{"formula": "tetragonal Sn3Si", "sg": "#115", "case": "(100) biaxial strain, ε = -1.5%", "xc": "GGA-PBE", "strain energy [meV atom⁻¹]": 4.175, "mean in-plane normal stress in the tension-positive convention [GPa]": -1.370}
{"formula": "monoclinic SnGeSi2O8", "sg": "#5", "case": "ε_[100] = +1.6%, uniaxial", "xc": "r²SCAN", "a-axis lattice constant [Å]": 7.230, "unit-cell parameter b [Å]": 7.061, "c-axis length [Å]": 7.173, "density [g/cm3]": 3.406, "mean nearest-neighbour distance [Å]": 1.660, "d_min(Si–first shell) [Å]": 1.623}
{"formula": "HfV2Si6", "sg": "C222", "xc": "LAK", "remark": "doubtful: it includes the strain energy of another functional's geometry", "formation energy [eV atom⁻¹]": -0.31}
{"formula": "WCrSe6", "sg": "P4/mmm", "xc": "GGA-PBE", "remark": "doubtful", "magnetization M [Bohr magnetons per atom]": 0.26}
{"formula": "CrTi2VC4", "sg": "C2/m", "case": "+1.6% biaxial strain in the (100) plane", "xc": "GGA-PBEsol", "calculated energy gap [eV]": 0.00}
{"formula": "GaInAsSb", "sg": "R3m", "case": "+4.5% uniaxial strain along [0001]", "xc": "vdW-DF-cx", "calculated energy gap [eV]": 0.00}
{"formula": "KNaH4N2", "sg": "Pm", "case": "at 4.5 GPa", "xc": "r²SCAN", "longest N bond length in the first coordination shell [Å]": 1.022, "change in cell volume [%]": -18.59}
{"formula": "orthorhombic InAlSc3YN6", "sg": "#25", "xc": "GGA-PBEsol", "CBM effective mass [m_0]": 0.35}
{"formula": "tetragonal titanium digermanide (TiGe2)", "sg": "#139", "xc": "DFT-LDA", "near-Fermi-level density of states (DOS, window half-width ≈ 0.2 eV) [states/eV per atom]": 0.609, "mean Fermi speed [10⁵ m/s]": 4.582}
{"formula": "FeMn2As2O9", "sg": "I4cm", "xc": "PBE+U", "magnetization M [Bohr magnetons per atom]": 1.00}
{"formula": "monoclinic GaSc2N3", "sg": "#12", "xc": "DFT-LDA", "remark": "doubtful: it includes the strain energy of another functional's geometry", "ΔE relative to the Immm configuration [meV atom⁻¹]": -0.631}
{"formula": "BiLiCl4", "case": "atomically thin sheet", "xc": "DFT-LDA", "VBM depth below vacuum [eV]": 7.36}